First-principles data

crystal  symmetry  system  functional  γ$_{surf}$ [J/m^2]
RuBi$_{2}$  Pnnm, no. 58  (010) facet  r2SCAN+rVV10  1.17